Formula, Space group, Case, Functional, Remark, Result
dititanium nitride (Ti2N), "P42/mnm, #136", "vacancy-mediated migration of cobalt, Ti-substitutional, in a pair with V_Ti, rich limits at Δμ_i = 0 or zero vacancy formation energy, whichever is reached first, without other compounds", DFT-r2SCAN, this method missed its lab check; diffusion in real samples may be far faster, Ti-rich activation energy for diffusion via equilibrium vacancies 5.74 eV; N-rich activation energy for diffusion via equilibrium vacancies 3.53 eV
amorphous InGaZnO4 of low density (5.24 g/cm³), -, "O atom (bonded to 3 In; 3.89 Å from the defect) at interstitial H (charge -1; as a hydroxyl; nearest metals In at 2.6 Å, In at 2.6 Å, Ga at 2.7 Å, Ga at 2.8 Å and In at 2.8 Å)", DFT-r2SCAN, "not checked against measurements; a learned potential made the glass; metals trap two of the electrons, and in HSE06 such forms are almost never as stable as charge +1; without the cell's charged background, about 0.2 eV higher per unit of positive charge; with the core hole its sign may differ", "O 1s binding energy shift without final-state effects, relative to the O average in the defect-free film -0.43 eV; defect-induced initial-state shift in the O 1s binding energy of the same atom -0.10 eV"
clean (0001) surface of ruthenium, -, "inhibitor layer of 1,3-dimethylimidazol-2-ylidene (bound by IMe → C5H7N2* + ½ H2), in-plane cell area 1.57 nm²", RPBE//r²SCAN+rVV10, r2SCAN+rVV10 missed its lab check on layers' densities and losses, "ΔE_rxn per added molecule, 0 → 0.6 nm⁻² -1.07 eV; ΔE_rxn per added molecule, 0.6 → 1.3 nm⁻² -0.53 eV; ΔE_rxn per added molecule, 1.3 → 1.9 nm⁻² -0.82 eV; ΔE_rxn per added molecule, 1.9 → 2.5 nm⁻² -0.24 eV; ΔE_rxn per added molecule, 2.5 → 3.2 nm⁻² 0.80 eV; ΔE_rxn per added molecule, 3.2 → 3.8 nm⁻² 2.15 eV"
In-Lu co-doped wurtzite AlN with 8.33% In and 8.33% Lu on the cation sites, -, "stress-free, Al40In4Lu4N48 SQS supercell, one configuration", r²SCAN+rVV10, -, "mean Z*_⊥(Al), perpendicular to c 2.57 e; mean Z*_zz of Al (z ∥ c) 2.70 e; mean Z*_⊥(In), perpendicular to c 2.67 e; mean Z*_zz of In (z ∥ c) 2.90 e; mean Z*_⊥(Lu), perpendicular to c 2.80 e; mean Z*_zz of Lu (z ∥ c) 3.17 e"
gas-phase abstraction Ru(CH2CHCHCH2)(PhEt) + Cl → Ru(cyclo[C(CHCH3)CHCHCHCHCH])(CH2CHCHCH2) + HCl, -, PhEt: ethylbenzene, transition-state theory with Eckart tunneling on r²SCAN-D4//ωB97X-D3(BJ), "not checked against measurements; in ωB97M-V at 300 °C it's limited by collisions, so only an upper bound; overstated, as the saddle lies below the reactants; the pair may be trapped as a complex", log10 of the high-pressure-limit rate constant (cm³ molecule⁻¹ s⁻¹) at 100 °C -9.4; log10 of the high-pressure-limit rate constant (cm³ molecule⁻¹ s⁻¹) at 200 °C -9.4; log10 of the high-pressure-limit rate constant (cm³ molecule⁻¹ s⁻¹) at 300 °C -9.3; log10 of the high-pressure-limit rate constant (cm³ molecule⁻¹ s⁻¹) at 400 °C -9.3
amorphous SiO2 surface bearing 4.1 OH groups per nm², -, "reaction O-H* + SiPh(OMe)3 → O-SiPh(OMe)2* + MeOH (SiPh(OMe)3 = trimethoxy(phenyl)silane), in-plane cell area 1.45 nm²", r²SCAN+rVV10, not checked against measurements; one patch of a glass that a learned potential made; the slab has a lower form, "reaction energy before product desorption, relative to the separated reactants -1.46 eV; reaction energy between isolated reactants and isolated products -0.95 eV; desorption energy E_des of the gas-phase product 0.52 eV"
the reaction CHCHO* → C2H2* + O* on Co(0001), -, -, r²SCAN+rVV10//rev-vdW-DF2, not checked against measurements, "surface reaction energy ΔE, each adsorbate in its own cell -0.91 eV"
the gas-phase ligand exchange InF3 + Zn(C2H5)2 → In(C2H5)F2 + Zn(C2H5)F, -, -, CCSD(T)//ωB97X-D3(BJ), not checked against measurements, 298 K reaction enthalpy -79.0 kJ/mol
non-crystalline Si3N4 with 4.3 surface NH2 and 4.3 surface NH per square nanometer, -, "trichloro(cyclopentadienyl)hafnium adsorbed on a full inhibitor layer of acetylacetone (enol) (bound by Hacac + NH2* → C5H7O2* + NH3; 3.4 per nm²), in-plane cell area 1.16 nm²", ωB97M-V//r²SCAN+rVV10, not checked against measurements; one patch of a glass that a learned potential made; the slab has a lower form, ΔE_ads for the molecularly adsorbed state (negative = stable) -1.18 eV
amorphous In-Ga-Zn-O (In:Ga:Zn = 4:1:1), -, "O atom (bonded to 4 In; to 3 In without the defect; 2.47 Å from the defect) at an O vacancy holding two H (charge 0; as two H on metals; the missing O was bonded to 4 In; nearest metals In at 2.2 Å, In at 2.2 Å, In at 2.2 Å, In at 2.3 Å and In at 3.7 Å)", DFT-r2SCAN, not checked against measurements; a learned potential made the glass; includes a lasting rearrangement of the glass; with the core hole its sign may differ, "O 1s binding energy shift without final-state effects, relative to the O average in the defect-free film -0.04 eV; defect-induced initial-state shift in the O 1s binding energy of the same atom -0.12 eV"
gas-phase reaction SiMe3(OMe) + NH3 → SiMe2(NH2)(OMe) + CH4, -, -, CCSD(T)//PBE0-D3(BJ), not checked against measurements; the barrier from the reactants' complex may be much higher, one-step activation enthalpy at 298 K relative to the separated reactants 202.5 kJ/mol
Cu, Fm-3m, Al on Cu's site, DFT-PBEsol, this method missed its lab check, "ΔE^f (hydrostatic, ΔV/V_0 = -1.5%) 43 meV; ΔE^f (hydrostatic, ΔV/V_0 = +1.5%) -41 meV; ΔE_f at -2% biaxial strain in the (111) plane 64 meV; ΔE_f at +2% biaxial strain in the (111) plane -79 meV; formation energy relative to the unstrained crystal at -1% strain under [100] uniaxial stress 2 meV; formation energy relative to the unstrained crystal at +1% strain under [100] uniaxial stress -8 meV"
amorphous HfO2 surface bearing 6.7 OH groups per nm², -, "reaction O-H* + HfCl4 → O-HfCl3* + HCl at a full inhibitor layer of butanethiol (bound by BuSH + OH* → C4H9S* + H2O; 3.3 per nm²), in-plane cell area 1.19 nm²", optB88-vdW//r²SCAN+rVV10, "not checked against measurements; from a constrained structure, not a true saddle; one patch of a glass that a learned potential made", "apparent activation energy relative to the separated reactants -0.77 eV; energy barrier with respect to the adsorbed state 0.72 eV; shift of the transition-state energy by the inhibitor, inhibited less uninhibited surface, each at its best site 0.72 eV"
the gas-phase reaction Al(CH3CH(CH2)CH3)2(dmap) → AlH(CH3CH(CH2)CH3)(dmap) + CH3C(CH2)CH3, -, dmap: 1-dimethylamino-2-propoxide, CCSD(T)//PBE0-D3(BJ), the same calculation in ωB97M-V missed its lab check, ΔH_298K of reaction 101.5 kJ/mol
amorphous In-Ga-Zn-O (In:Ga:Zn = 3:2:1), -, "O atom (bonded to 3 In and 1 Ga; 2.65 Å from the defect) at interstitial H (charge -1; as H on metal; nearest metals In at 1.9 Å, In at 2.0 Å, Ga at 2.8 Å, Ga at 3.0 Å and In at 3.5 Å)", DFT-r2SCAN, "not checked against measurements; a learned potential made the glass; the structure isn't a minimum in HSE06; usually not the lowest form at this charge; without the cell's charged background, about 0.2 eV higher per unit of positive charge; with the core hole its sign may differ", "O 1s binding energy shift without final-state effects, relative to the O average in the defect-free film -0.20 eV; defect-induced initial-state shift in the O 1s binding energy of the same atom -0.05 eV"
"H2S adsorbed on Ge(100)-(2×1), with one H on each dimer atom", -, "coverage 0.78 per nm², intact", RPBE-D3//r²SCAN+rVV10, not checked against measurements, adsorption energy (negative if bound) -0.22 eV
non-crystalline AlOF, -, "reaction Al(C2H5)* + F* + Zn(C2H5)2(g) → Al(C2H5)2* + ZnF(C2H5)(g) at a top Al atom (originally bonded to 4 F and 2 O), after surface restructuring, in a cell of 1.39 nm²", rev-vdW-DF2//r²SCAN+rVV10, not checked against measurements; a state may be metastable; one site of one small amorphous model, ΔE_rxn for the ligand-uptake step 1.66 eV
"octafluorocyclobutane adsorbed on Si(100)-(2×1), with one OH and one H on each dimer, and every OH on the same side of the row", -, "coverage 0.85 per nm², intact", HSE06-D3//r²SCAN+rVV10, not checked against measurements, adsorption energy (negative if bound) -0.26 eV
bulk GaAs (F-43m) in which 3.7% of the gallium sites are occupied by silicon (impurity density 8.1×10²⁰ cm⁻³), -, "periodic dopants in the neutral charge state, lattice vectors of the r2SCAN-relaxed undoped host, spin-orbit effects omitted", DFT-r2SCAN, not checked against measurements, calculated E_C − E_V of the undoped host 0.926 eV
perovskite (SrTiO3)_8 containing 7 substitutional Ba at Sr positions, -, "SG R3m, 1 SQS cell, unstressed", r²SCAN+rVV10, not checked against measurements, VBM O fraction 0.99; normalized projection of the CBM onto Ti atoms 0.89; normalized projection of the CBM onto O atoms 0.09
Mo, Im-3m, "free-standing 2.28 nm thick (111) film, 25 atomic layers, 300 K, current along [10-1]", RPBE on rescaled r²SCAN geometries, not checked against measurements, ballistic conductance per unit width G/W 14.3 G₀/nm; ballistic conductance per unit cross-sectional area 0.484 ×10¹⁵ S/m²; ballistic conductance per area normalized to the bulk value 0.414; ratio of electrical conductivity to that of the bulk for a common constant relaxation time 0.170
one Al atom on free-standing monolayer h-BN with a six-atom hole (one ring), -, -, r²SCAN+rVV10, "not checked against measurements; the atom falls into the opening, which then holds it; leaving the opening costs more", through-plane migration barrier across the sheet from the landing site 0.00 eV
alpha-quartz germanium dioxide, -, "substitutional zirconium on the germanium site (Zr_Ge), under the most favourable growth conditions for the dopant, Δμ_Zr = -6.26 eV and Δμ_Ge = 0 eV relative to the elemental phases", r²SCAN with HSE06 band edges, not checked against measurements, "E_f(q = +2, E_F = E_VBM) 0.16 eV; E_f(q = 0, E_F = E_VBM) 1.58 eV; formation energy with the Fermi level at midgap 1.58 eV"
scission of surface-bound CH3N(C)CH2CH2N(CH)CH3 into surface-bound CH3N(C)CH2CH2NCH3 and CH on the Al/Ni termination of NiAl(110), -, -, optB88-vdW//rev-vdW-DF2, the same calculation in rev-vdW-DF2 missed its lab check, transition-state energy relative to the adsorbed reactant 0.72 eV